Relaxed structures from a DFT study of the aqueous cleavage of the In-N bond of In(OH)F(H2O)-NHIn(OH)2(H2O) (a cluster model of InN) by OH⁻; 3 further explicit waters, hydrolysis

They can include metastable forms and fragments. Learned potentials proposed many of the starting structures.

The products' complex (1 F, 15 H, 2 In, 1 N and 9 O atoms, charge -1, singlet), relaxed in B3LYP-D4 in a continuum of water:
28
pbc="F F F"
O 3.113 0.378 -1.414
In 1.144 -0.393 -1.492
O 0.904 -0.201 -3.596
O -0.852 -1.102 -1.13
N 1.939 -2.573 -1.531
In -1.641 1.057 2.164
O -2.42 0.45 0.104
O -0.556 2.494 1.087
F -0.92 1.678 4.053
O 1.453 -0.526 0.799
O -3.646 1.306 2.65
O -0.666 -0.808 2.246
O 0.327 1.75 -1.206
H 3.275 0.897 -2.216
H -1.777 -0.199 -0.403
H -0.822 -1.921 -0.615
H 0.04 -0.559 -3.846
H 1.209 -3.251 -1.766
H -3.272 -0.007 0.166
H 0.141 2.877 1.641
H 2.328 -2.853 -0.627
H 0.617 -0.642 1.377
H 2.683 -2.68 -2.225
H -3.711 1.6 3.571
H 1.91 0.256 1.145
H -0.381 -0.983 3.155
H -0.01 2.029 -0.278
H -0.408 1.924 -1.814

The reactants' complex (1 F, 15 H, 2 In, 1 N and 9 O atoms, charge -1, singlet), relaxed in B3LYP-D4 in a continuum of water:
28
pbc="F F F"
O -1.95 -3.527 -0.104
In -1.018 -1.699 0.225
O 0.58 -2.41 1.472
O -1.777 -0.384 1.698
N 0.369 -0.75 -1.145
In 0.487 1.458 -1.024
O 0.102 1.383 1.275
O 0.925 3.484 -0.645
F 1.196 1.582 -3.019
O 2.136 -0.38 1.902
O 2.746 0.979 -0.339
O -1.61 1.624 -1.487
O -2.695 -0.663 -1.118
H -2.787 -3.377 -0.568
H 0.235 -2.785 2.296
H -0.693 0.788 1.473
H 1.556 -1.214 1.785
H -2.781 -1.079 -1.989
H 0.856 0.888 1.671
H 3.193 1.806 -0.101
H 1.164 3.902 -1.485
H 0.105 -0.978 -2.107
H -2.656 -0.071 1.434
H 2.679 0.46 0.506
H -2.023 2.347 -0.993
H 2.678 -0.518 2.692
H 1.303 -1.147 -1.016
H -2.322 0.283 -1.29
